Computed values

r2SCAN predicts that Gd on Y's site in rhombohedral YOF (R-3m) (remark: may be far off, from a poor partition) has a net atomic charge of Gd from Bader analysis, defect charge state 0 of 2.25 e, a net atomic charge of Gd from Bader analysis, defect charge state -1 of 2.17 e and a net atomic charge of Gd from Bader analysis, defect charge state -2 of 2.08 e.